Simulation summary

[r²SCAN with HSE06 band edges] BaSF (No. 12), O_F defect, in the growth that favours it most (remark: further charges may be stable): formation energy with Fermi level at valence band top (charge 0) = 1.93 eV, formation energy with Fermi level at valence band top (charge -1) = 2.89 eV
[r²SCAN with HSE06 band edges] Ba2LaNbO6 (C2/m), Tb on La's site, in the growth that favours it most (remark: further charges may be stable): formation energy with Fermi level at valence band top (charge 0) = 0.13 eV
[r²SCAN with HSE06 band edges] half-Heusler titanium cobalt antimonide, V_Ti defect, in the growth that favours it most: formation energy with Fermi level at valence band top (charge -1) = 2.41 eV, formation energy with Fermi level at valence band top (charge -2) = 3.37 eV, formation energy with Fermi level at valence band top (charge -3) = 4.31 eV, formation energy with Fermi level at valence band top (charge -4) = 5.33 eV
[r²SCAN with HSE06 band edges] w-boron nitride (No. 186), Cu_i defect, in the growth that favours it most: formation energy with Fermi level at valence band top (charge +2) = 10.66 eV, formation energy with Fermi level at valence band top (charge +1) = 10.47 eV, formation energy with Fermi level at valence band top (charge 0) = 15.29 eV, formation energy with Fermi level at valence band top (charge -2) = 26.58 eV, formation energy with Fermi level at valence band top (charge -3) = 32.56 eV